{"compound": "clean (100)-oriented TiN surface", "system": "surface Ti atom (bonded to 5 N, and to N of the adsorbate; 0.1 Å below the adsorbate-free surface's top heavy atom) beside intact adsorbed HNEtMe, coverage 0.86 per nm²", "method": "r2SCAN+rVV10", "shortest Ti–N bond length [Å]": 2.09, "maximum Ti–N bond length [Å]": 2.14, "bond length between surface Ti and adsorbate N [Å]": 2.36}